Calculations on H-adsorbed W(110) (θ = 10.6 H/nm², initially adsorbate-free surface) (A = 0.85 nm² per surface cell) with r2SCAN+rVV10 yield an average Bader charge, before surface modification, on surface W atoms that receive 2 added H of -0.07 e, a q_W from Bader analysis, averaged over surface W with 2 bonded added H, after modification of 0.25 e, an initial mean bond distance to back-bonded W neighbors, intact bonds, for surface W that takes up 2 added H of 2.717 Å and an average length of the unbroken W–W back bonds after surface modification, for surface W atoms with 2 added H attached of 2.722 Å.

With r2SCAN+rVV10, we obtain for the fluorinated (111) face of MgO with 13.1 bridging fluorine atoms per square nanometer, after exchange of 4.4 oxygen atoms per square nanometer for 2 F each (A = 0.92 nm² per surface cell) (remark: a rebuilt layer, which a real surface needn't reach) a Bader charge before modification (mean), lifted surface Mg bonded to 2 added F of 1.76 e, an average Bader atomic charge after the modification, for lifted surface Mg bonded to 2 of the added F of 1.79 e, a mean length of the intact back bonds to F before the modification (lifted surface Mg bonded to 2 F of the added atoms) of 1.964 Å and a mean length of the intact back bonds to F after the modification (lifted surface Mg bonded to 2 F of the added atoms) of 2.014 Å.

Calculations on initially bare NiSi(010), in the setting Pnma, whose b is the shortest axis, after adsorbing 7.1 H per nm² (1.13 nm² cell) with r2SCAN+rVV10 (remark: a rebuilt layer, which a real surface needn't reach; the starting surface has a lower form) yield an average Bader charge, before surface modification, on surface Si atoms that receive 1 added H of 0.29 e, a q_Si from Bader analysis, averaged over surface Si with 1 bonded added H, after modification of 1.05 e, a mean back-bond length before the modification step for surface silicon that takes up 1 added H (only bonds to nickel and silicon that remain intact) of 2.365 Å and a mean back-bond length after the modification step for surface silicon bearing 1 added H (intact bonds to nickel and silicon only) of 2.344 Å.

With r2SCAN+rVV10, we obtain for amorphous HfO₂ with F (rearranged, 5.0 HF adsorbed per nm²) (A = 1.20 nm² per surface cell) (remark: a rebuilt layer, which a real surface needn't reach; one patch of a glass that a learned potential made) a Bader charge before modification (mean), lifted surface O bonded to 2 added H of -1.28 e, an average Bader atomic charge after the modification, for lifted surface O bonded to 2 of the added H of -1.23 e, a mean intact O–Hf back-bond length prior to modification for a raised surface O atom that binds 2 added H of 1.955 Å and a final mean length of the O–Hf back bonds that survive modification, for surface O lifted and bonded to 2 added H of 2.208 Å.

Calculations on HBr-adsorbed α-quartz SiO₂(0001) (4.9 molecules/nm², initially bare with Si–O–Si termination) (A = 1.44 nm² per surface cell) with r2SCAN+rVV10 (remark: a rebuilt layer, which a real surface needn't reach) yield an average Bader charge, before surface modification, on surface Si atoms that receive 1 added Br of 3.35 e, a q_Si from Bader analysis, averaged over surface Si with 1 bonded added Br, after modification of 3.24 e, an initial mean bond distance to back-bonded O neighbours, intact bonds, for surface Si that takes up 1 added Br of 1.606 Å and a mean Si–O back-bond length after modification, intact back bonds of surface Si bonded to 1 added Br of 1.608 Å.

Calculations on I-adsorbed Al(110) (θ = 6.7 I/nm², initially adsorbate-free surface) (A = 0.90 nm² per surface cell) with r2SCAN+rVV10 yield an average Bader charge, before surface modification, on surface Al atoms that receive 1 added I of -0.07 e, a q_Al from Bader analysis, averaged over surface Al with 1 bonded added I, after modification of 0.43 e, an initial mean bond distance to back-bonded Al neighbors, intact bonds, for surface Al that takes up 1 added I of 2.789 Å and an average length of the unbroken Al–Al back bonds after surface modification, for surface Al atoms with 1 added I attached of 2.796 Å.

Calculations on initially bare RuAl(110), after adsorbing 23.9 F per nm² (1.00 nm² cell) with r2SCAN+rVV10 (remark: a rebuilt layer, which a real surface needn't reach; r2SCAN+rVV10's magnetism here may be an artefact) yield an average Bader charge, before surface modification, on surface Ru atoms that receive 1 added F of -1.83 e, a q_Ru from Bader analysis, averaged over surface Ru with 1 bonded added F, after modification of -0.07 e, an initial mean bond distance to back-bonded Al neighbours, intact bonds, for surface Ru that takes up 1 added F of 2.576 Å and a mean Ru–Al back-bond length after modification, intact back bonds of surface Ru bonded to 1 added F of 2.678 Å.

With r2SCAN+rVV10, we obtain for H-adsorbed Ni(100) (θ = 1.0 H/nm², initially adsorbate-free surface) (A = 0.96 nm² per surface cell) an average Bader charge, before surface modification, on surface Ni atoms that receive 1 added H of -0.01 e, a q_Ni from Bader analysis, averaged over surface Ni with 1 bonded added H, after modification of 0.05 e, an initial mean bond distance to back-bonded Ni neighbors, intact bonds, for surface Ni that takes up 1 added H of 2.428 Å and an average length of the unbroken Ni–Ni back bonds after surface modification, for surface Ni atoms with 1 added H attached of 2.435 Å.

With r2SCAN+rVV10, we obtain for a rearranged configuration of a-Si₃N₄ with surface NH₂ and NH after Br-for-NH₂ substitution at 3.4 nm⁻² (A = 1.16 nm² per surface cell) (remark: a rebuilt layer, which a real surface needn't reach; one patch of a glass that a learned potential made) an average Bader charge, before surface modification, on surface Si atoms that receive 1 added Br of 3.20 e, a q_Si from Bader analysis, averaged over surface Si with 1 bonded added Br, after modification of 3.10 e, an initial mean bond distance to back-bonded N neighbours, intact bonds, for surface Si that takes up 1 added Br of 1.744 Å and a mean Si–N back-bond length after modification, intact back bonds of surface Si bonded to 1 added Br of 1.728 Å.

Calculations on Br-adsorbed Cu(110) (θ = 16.7 Br/nm², initially adsorbate-free surface) (A = 0.72 nm² per surface cell) with r2SCAN+rVV10 (remark: a rebuilt layer, which a real surface needn't reach) yield an average Bader charge, before surface modification, on surface Cu atoms that receive 2 added Br of -0.01 e, a q_Cu from Bader analysis, averaged over surface Cu with 2 bonded added Br, after modification of 0.31 e, an initial mean bond distance to back-bonded Cu neighbors, intact bonds, for surface Cu that takes up 2 added Br of 2.493 Å and an average length of the unbroken Cu–Cu back bonds after surface modification, for surface Cu atoms with 2 added Br attached of 2.564 Å.

With r2SCAN+rVV10, we obtain for initially bare anatase TiO2(101), after adsorbing 1.7 HBr per nm² (1.16 nm² cell) an average Bader charge, before surface modification, on surface O atoms that receive 1 added H of -1.04 e, a q_O from Bader analysis, averaged over surface O with 1 bonded added H, after modification of -1.24 e, an initial mean bond distance to back-bonded Ti neighbours, intact bonds, for surface O that takes up 1 added H of 1.829 Å and a mean O–Ti back-bond length after modification, intact back bonds of surface O bonded to 1 added H of 1.988 Å.

With r2SCAN+rVV10, we obtain for initially bare NiAl(110), after adsorbing 17.3 Br per nm² (0.92 nm² cell) (remark: a rebuilt layer, which a real surface needn't reach) an average Bader charge, before surface modification, on surface Al atoms that receive 1 added Br of 1.51 e, a q_Al from Bader analysis, averaged over surface Al with 1 bonded added Br, after modification of 1.83 e, an initial mean bond distance to back-bonded Ni neighbours, intact bonds, for surface Al that takes up 1 added Br of 2.513 Å and a mean Al–Ni back-bond length after modification, intact back bonds of surface Al bonded to 1 added Br of 2.487 Å.

Calculations on S-adsorbed Ru(0001) (θ = 11.9 S/nm², initially adsorbate-free surface) (A = 0.76 nm² per surface cell) with r2SCAN+rVV10 (remark: a rebuilt layer, which a real surface needn't reach) yield a Bader charge before modification (mean), lifted surface Ru bonded to 4 added S of -0.06 e, an average Bader atomic charge after the modification, for lifted surface Ru bonded to 4 of the added S of 0.50 e, an avg. d(Ru–Ru) of intact backbonds before modification (lifted surface Ru bound to 4 added S) of 2.697 Å and a mean Ru–Ru back-bond length after modification (intact bonds, lifted surface Ru bound to 4 added S) of 3.002 Å.

With r2SCAN+rVV10, we obtain for restructured amorphous InGaZnO₄ bearing OH groups, of which 3.4 per nm² have been replaced with fluorine (A = 1.16 nm² per surface cell) (remark: one patch of a glass that a learned potential made) an average Bader charge, before surface modification, on surface Zn atoms that receive 1 added F of 1.33 e, a q_Zn from Bader analysis, averaged over surface Zn with 1 bonded added F, after modification of 1.37 e, an initial mean bond distance to back-bonded O neighbours, intact bonds, for surface Zn that takes up 1 added F of 1.979 Å and a mean Zn–O back-bond length after modification, intact back bonds of surface Zn bonded to 1 added F of 1.969 Å.

Calculations on AlN(10-10), with one OH on each top Al and one H on each top N, after adsorbing 1.1 HCl per nm² (A = 0.93 nm² per surface cell) with r2SCAN+rVV10 (remark: the starting surface has a lower form) yield an average Bader charge, before surface modification, on surface O atoms that receive 1 added H of -1.45 e and a q_O from Bader analysis, averaged over surface O with 1 bonded added H, after modification of -1.23 e.

With r2SCAN+rVV10, we obtain for hydroxylated β-Ga2O3(010), with 5.8 terminal OH and 5.8 bridging OH per nm², after adsorbing 4.4 HF per nm² (1.37 nm² cell) an average Bader charge, before surface modification, on surface O atoms that receive 1 added H of -1.26 e and a q_O from Bader analysis, averaged over surface O with 1 bonded added H, after modification of -1.23 e.

With r2SCAN+rVV10, we obtain for the initially bare (100) surface of TiN after replacing 2.8 N per nm² with 2 O each (A = 0.71 nm² per surface cell) (remark: a rebuilt layer, which a real surface needn't reach) an average Bader charge, before surface modification, on surface Ti atoms that receive 1 added O of 1.82 e, a q_Ti from Bader analysis, averaged over surface Ti with 1 bonded added O, after modification of 1.84 e, an initial mean bond distance to back-bonded N neighbours, intact bonds, for surface Ti that takes up 1 added O of 2.095 Å and a mean Ti–N back-bond length after modification, intact back bonds of surface Ti bonded to 1 added O of 2.077 Å.

Calculations on an otherwise bare Y₂O₃(111) slab in the bixbyite structure carrying 9.3 adsorbed HF per nm² (A = 1.94 nm² per surface cell) with r2SCAN+rVV10 (remark: a rebuilt layer, which a real surface needn't reach) yield an average Bader charge, before surface modification, on surface Y atoms that receive 1 added F of 2.20 e, a q_Y from Bader analysis, averaged over surface Y with 1 bonded added F, after modification of 2.25 e, an initial mean bond distance to back-bonded O neighbours, intact bonds, for surface Y that takes up 1 added F of 2.287 Å and a mean Y–O back-bond length after modification, intact back bonds of surface Y bonded to 1 added F of 2.317 Å.

Calculations on initially bare Si(100), with buckled dimers (p(2×2)), after adsorbing 13.5 H per nm² (1.18 nm² cell) with r2SCAN+rVV10 (remark: a rebuilt layer, which a real surface needn't reach) yield an average Bader charge, before surface modification, on surface Si atoms that receive 1 added H of 0.07 e, a q_Si from Bader analysis, averaged over surface Si with 1 bonded added H, after modification of 0.68 e, an initial mean bond distance to back-bonded Si neighbors, intact bonds, for surface Si that takes up 1 added H of 2.373 Å and an average length of the unbroken Si–Si back bonds after surface modification, for surface Si atoms with 1 added H attached of 2.349 Å.

Calculations on the rearranged hydroxylated (OH-terminated) hexagonal La₂O₃(0001) surface at an adsorbed HF coverage of 3.3 nm⁻² (A = 1.20 nm² per surface cell) with r2SCAN+rVV10 (remark: a rebuilt layer, which a real surface needn't reach) yield an average Bader charge, before surface modification, on surface La atoms that receive 1 added F of 2.12 e, a q_La from Bader analysis, averaged over surface La with 1 bonded added F, after modification of 2.17 e, an initial mean bond distance to back-bonded O neighbours, intact bonds, for surface La that takes up 1 added F of 2.448 Å and a mean La–O back-bond length after modification, intact back bonds of surface La bonded to 1 added F of 2.462 Å.

With r2SCAN+rVV10, we obtain for initially bare InP(110), after adsorbing 8.2 HCl per nm² (1.47 nm² cell) (remark: a rebuilt layer, which a real surface needn't reach) a Bader charge before modification (mean), lifted surface In bonded to 2 added Cl of 0.87 e, an average Bader atomic charge after the modification, for lifted surface In bonded to 2 of the added Cl of 1.24 e, a mean intact In–P back-bond length prior to modification for a raised surface In atom that binds 2 added Cl of 2.509 Å and a final mean length of the In–P back bonds that survive modification, for surface In lifted and bonded to 2 added Cl of 2.534 Å.

Calculations on initially bare m-ZrO₂(-111) after adsorption of 1.5 HF/nm² (A = 1.33 nm² per surface cell) with r2SCAN+rVV10 yield an average Bader charge, before surface modification, on surface O atoms that receive 1 added H of -1.21 e, a q_O from Bader analysis, averaged over surface O with 1 bonded added H, after modification of -1.28 e, an initial mean bond distance to back-bonded Zr neighbours, intact bonds, for surface O that takes up 1 added H of 1.979 Å and a mean O–Zr back-bond length after modification, intact back bonds of surface O bonded to 1 added H of 2.193 Å.

Calculations on H-adsorbed Mo(110) (θ = 4.8 H/nm², initially adsorbate-free surface) (A = 0.84 nm² per surface cell) with r2SCAN+rVV10 yield an average Bader charge, before surface modification, on surface Mo atoms that receive 1 added H of -0.07 e, a q_Mo from Bader analysis, averaged over surface Mo with 1 bonded added H, after modification of 0.10 e, an initial mean bond distance to back-bonded Mo neighbors, intact bonds, for surface Mo that takes up 1 added H of 2.695 Å and an average length of the unbroken Mo–Mo back bonds after surface modification, for surface Mo atoms with 1 added H attached of 2.699 Å.

Calculations on initially bare amorphous Al2O3, after adsorbing 14.4 HCl per nm² (1.11 nm² cell) with r2SCAN+rVV10 (remark: a rebuilt layer, which a real surface needn't reach; one patch of a glass that a learned potential made) yield an average Bader charge, before surface modification, on surface O atoms that receive 1 added H of -1.71 e, a q_O from Bader analysis, averaged over surface O with 1 bonded added H, after modification of -1.52 e, an initial mean bond distance to back-bonded Al neighbours, intact bonds, for surface O that takes up 1 added H of 1.773 Å and a mean O–Al back-bond length after modification, intact back bonds of surface O bonded to 1 added H of 1.826 Å.